Computed values

According to transition-state theory on rev-vdW-DF2//r²SCAN+rVV10 (no better than guessing on published processes), the initial uptake of bis(ethylcyclopentadienyl)ruthenium after the inhibitor aniline (100 Pa; a layer with a one-molecule gap in each cell wherever it stays) on OH-terminated Cu<sub>2</sub>O(100) (5.6 bridging groups per nm², a model for native Cu oxide) relative to methyl-terminated amorphous SiO<sub>2</sub> (2.8 Si-CH<sub>3</sub> and 1.4 OH per nm², a model for SiOCH) (at 10 Pa precursor) (remark: this method missed its lab check on sticking probabilities; first steps on ideal surfaces, not a film's selectivity; one patch of a glass that a learned potential made; the slab may have a lower form; this approach missed its lab check on selectivity; uptake on SiOCH is rough; uptake on oxidised Cu is rough) has a log10 of the uptake rate on oxidised Cu over that on SiOCH at 250 °C of 1.8 and a log10 of the uptake rate on oxidised Cu over that on SiOCH at 350 °C of 1.4.